Simulation summary

the aqueous cleavage of the Si-Si bond of SiH2(SiH3)-SiH3 (a cluster model of silicon) by OH⁻ (2 further explicit waters, etchant at 1 mol/L, associative path) was studied in PBE0-D3(BJ)/SMD//B3LYP-D4 (remark: this method missed its lab check), where its Gibbs free energy change from the separated reactants to the product complex at 25 °C equals -56.4 kJ mol⁻¹.
Within LC-ωPBE-D3(BJ)/SMD//B3LYP-D4, the wet-etch step in which aqueous HF breaks the In-O bond of In(OH)2(H2O)-OSn(OH)3 (cluster model of an IGZO- or ITO-type oxide of In, Ga, Zn or Sn) (3 further explicit waters, etchant at 1 mol/L, a path on which the metal first binds the new group) (remark: this method missed its lab check; a structure keeps a stray imaginary mode; includes the metal's uptake of water; the metal may hold too few waters; forms with a further bridge, which can be much lower, were left out) is found to have a Gibbs free energy change from the separated reactants to the product complex at 25 °C of -84.9 kJ mol⁻¹.
Within LC-ωPBE-D3(BJ)/SMD//B3LYP-D4, HF-driven scission of the Ge–O bond of Ge(GeH3)(OH)2–OGeH3, a cluster model of native germanium oxide, in aqueous solution (3 further explicit waters, etchant at 1 mol/L, associative path) (remark: this method missed its lab check) is found to have a Gibbs free energy change from the separated reactants to the product complex at 25 °C of 16.9 kJ mol⁻¹.
Within LC-ωPBE-D3(BJ)/SMD//B3LYP-D4, HF-mediated Si–N bond breaking with H3O⁺ participation in the Si(OH)3-NHSi(NH2)3 cluster model of SiN_x in aqueous media (3 further explicit waters, etchant at 1 mol/L, its parts already together, associative path) (remark: this method missed its lab check) is found to have a Gibbs free energy change from the separated reactants to the product complex at 25 °C of -80.5 kJ mol⁻¹.
Within r2SCAN-D4/SMD//B3LYP-D4, the aqueous cleavage of the Ge-O bond of Ge(GeH3)2(OH)-OGeH3 (a cluster model of germanium's native oxide) by H3PO4 (3 further explicit waters, etchant at 1 mol/L, associative path) (remark: this method missed its lab check) is found to have a Gibbs free energy change from the separated reactants to the product complex at 25 °C of -8.8 kJ mol⁻¹.
the combined attack of HF and H3O⁺ in water that cleaves the Ge–N bond of the oxidized germanium nitride surface model GeF3-NHGe(OH)3 (3 further explicit waters, etchant at 1 mol/L, its parts already together, associative path) was studied in LC-ωPBE-D3(BJ)/SMD//B3LYP-D4 (remark: this method missed its lab check), where its Gibbs free energy change from the separated reactants to the product complex at 25 °C equals -59.1 kJ mol⁻¹.
the aqueous cleavage of the Si-O bond of SiF3-OSi(OH)F2 (a cluster model of SiO2) by HF (3 further explicit waters, etchant at 1 mol/L, associative path) was studied in PBE0-D3(BJ)/SMD//B3LYP-D4 (remark: this method missed its lab check), where its Gibbs free energy change from the separated reactants to the product complex at 25 °C equals 3.6 kJ mol⁻¹.
Within DLPNO-CCSD(T)/CBS//B3LYP-D4 plus ωB97M-V/SMD solvation, the aqueous cleavage of the Si-O bond of Si(OSiH3)3-OH (a cluster model of SiO2) by F⁻ (3 further explicit waters, etchant at 1 mol/L, associative path) (remark: this method missed its lab check) is found to have a Gibbs free energy change from the separated reactants to the product complex at 25 °C of 88.8 kJ mol⁻¹.